Computed values

r²SCAN predicts that LaRhCuAl<sub>2</sub> [No. 129] has a plasma frequency of 3.88 eV, a rms Fermi velocity of 4.59 ×10⁵ m/s, a resistivity times mean free path of 16.6 ×10⁻¹⁶ Ω m², a lowest plasma frequency of 3.38 eV, a highest plasma frequency of 4.10 eV and a resistivity times mean free path along best axis of 14.7 ×10⁻¹⁶ Ω m².

r²SCAN gives Ca<sub>2</sub>MgAg<sub>5</sub> [No. 139] a plasma frequency of 5.70 eV, a rms Fermi velocity of 8.91 ×10⁵ m/s, a resistivity times mean free path of 14.1 ×10⁻¹⁶ Ω m², a lowest plasma frequency of 5.58 eV, a highest plasma frequency of 5.93 eV and a resistivity times mean free path along best axis of 13.2 ×10⁻¹⁶ Ω m².

r²SCAN gives La<sub>6</sub>RhZn<sub>5</sub> [No. 71] a plasma frequency of 2.86 eV, a rms Fermi velocity of 3.34 ×10⁵ m/s, a resistivity times mean free path of 22.3 ×10⁻¹⁶ Ω m², a lowest plasma frequency of 2.69 eV, a highest plasma frequency of 3.06 eV and a resistivity times mean free path along best axis of 18.9 ×10⁻¹⁶ Ω m².

r²SCAN predicts that Cu<sub>2</sub>HfAl [No. 194] has a plasma frequency of 3.82 eV, a rms Fermi velocity of 5.19 ×10⁵ m/s, a resistivity times mean free path of 18.1 ×10⁻¹⁶ Ω m², a lowest plasma frequency of 3.74 eV, a highest plasma frequency of 3.98 eV and a resistivity times mean free path along best axis of 15.1 ×10⁻¹⁶ Ω m².

r²SCAN gives V<sub>4</sub>W<sub>4</sub>Mo [No. 139] a plasma frequency of 5.96 eV, a rms Fermi velocity of 5.05 ×10⁵ m/s, a resistivity times mean free path of 7.86 ×10⁻¹⁶ Ω m², a lowest plasma frequency of 5.63 eV, a highest plasma frequency of 6.58 eV and a resistivity times mean free path along best axis of 6.48 ×10⁻¹⁶ Ω m².

r²SCAN gives La<sub>2</sub>YZrP<sub>4</sub> [No. 10] a plasma frequency of 3.72 eV, a rms Fermi velocity of 7.36 ×10⁵ m/s, a resistivity times mean free path of 26.4 ×10⁻¹⁶ Ω m², a lowest plasma frequency of 3.64 eV, a highest plasma frequency of 3.81 eV and a resistivity times mean free path along best axis of 25.5 ×10⁻¹⁶ Ω m².

r²SCAN predicts that Ba2Ag3In4Ga [P-4m2] has a plasma frequency of 4.45 eV, a rms Fermi velocity of 6.40 ×10⁵ m/s, a resistivity times mean free path of 16.5 ×10⁻¹⁶ Ω m², a lowest plasma frequency of 3.12 eV, a highest plasma frequency of 4.98 eV and a resistivity times mean free path along best axis of 13.0 ×10⁻¹⁶ Ω m².

r²SCAN gives ZrNi2Zn [Fm-3m] a plasma frequency of 4.95 eV, a rms Fermi velocity of 4.46 ×10⁵ m/s and a resistivity times mean free path of 9.33 ×10⁻¹⁶ Ω m².

r²SCAN gives Sc<sub>3</sub>NiIr<sub>2</sub>Sn<sub>3</sub> [No. 189] a plasma frequency of 2.55 eV, a rms Fermi velocity of 4.92 ×10⁵ m/s, a resistivity times mean free path of 39.7 ×10⁻¹⁶ Ω m², a lowest plasma frequency of 1.83 eV, a highest plasma frequency of 3.59 eV and a resistivity times mean free path along best axis of 24.7 ×10⁻¹⁶ Ω m².

r²SCAN gives Y<sub>6</sub>Au<sub>2</sub>Zn [No. 71] a plasma frequency of 1.72 eV, a rms Fermi velocity of 1.87 ×10⁵ m/s, a resistivity times mean free path of 33.5 ×10⁻¹⁶ Ω m², a lowest plasma frequency of 1.41 eV, a highest plasma frequency of 1.94 eV and a resistivity times mean free path along best axis of 26.5 ×10⁻¹⁶ Ω m².

r²SCAN gives Hf<sub>4</sub>ZnInC<sub>2</sub> [No. 187] a plasma frequency of 4.20 eV, a rms Fermi velocity of 5.44 ×10⁵ m/s, a resistivity times mean free path of 16.3 ×10⁻¹⁶ Ω m², a lowest plasma frequency of 1.60 eV, a highest plasma frequency of 5.02 eV and a resistivity times mean free path along best axis of 11.6 ×10⁻¹⁶ Ω m².

r²SCAN predicts that LaZnIn<sub>2</sub> [No. 63] has a plasma frequency of 3.37 eV, a rms Fermi velocity of 4.76 ×10⁵ m/s, a resistivity times mean free path of 22.1 ×10⁻¹⁶ Ω m², a lowest plasma frequency of 3.03 eV, a highest plasma frequency of 3.86 eV and a resistivity times mean free path along best axis of 18.6 ×10⁻¹⁶ Ω m².